When Te on As's site at the As core of the 90° Shockley partial in GaAs [F-43m] (Burgers vector 1/6⟨112⟩, line along ⟨110⟩, glide plane (111), core structure: glide set, with the double-period reconstruction, one defect per 16.0 Å of line) is calculated with r²SCAN (remark: not checked against measurements; includes the potential of a charged line, which depends on the cell), the transition level above the bulk valence band (+1/-1, at the core) is 0.30 eV, the transition level above the bulk valence band (-1/-2, at the core) is 0.48 eV and the transition level above the bulk valence band (-2/-3, at the core) is 0.70 eV.
When B dopant on the C sublattice at the Si core of the 90° Shockley partial on the basal plane in SiC [P6$_3$mc] (4H polytype, Burgers vector 1/3⟨1-100⟩, line along ⟨11-20⟩, glide plane (0001), core structure: glide set, with the double-period reconstruction, one defect per 12.3 Å of line) is calculated with r²SCAN (remark: not checked against measurements), the transition level above the bulk valence band (+1/-1, at the core) is 1.11 eV and the transition level above the bulk valence band (0/-1, in the bulk) is 0.35 eV.
When B interstitial at the perfect 60° dislocation in Si [Fd-3m] (Burgers vector 1/2⟨110⟩, line along ⟨110⟩, glide plane (111), core structure: glide set, with a 5/7 ring and its core atoms paired along the line, one defect per 15.4 Å of line) is calculated with r²SCAN (remark: not checked against measurements), the transition level above the bulk valence band (+1/-1, in the bulk) is 0.64 eV.
We ran r²SCAN on Ga on Al's site at the threading edge (a-type) dislocation in AlN [P63mc] (Burgers vector 1/3⟨11-20⟩, line along [0001], glide plane (1-100), core structure: 4 ring, one defect per 10.0 Å of line) (remark: not checked against measurements) and found that its transition level above the bulk valence band (0/-1, at the core) is 2.85 eV.
We ran HSE06 on r2SCAN geometries on In replacing Ga at an edge-type threading dislocation with an a-type Burgers vector in GaN [P6$_3$mc] (Burgers vector 1/3⟨11-20⟩, line along [0001], glide plane (1-100), core structure: 5/7 ring, one defect per 10.4 Å of line) (remark: not checked against measurements; the core itself may hold these carriers) and found that its transition level above the bulk valence band (0/-1, at the core) is 2.62 eV.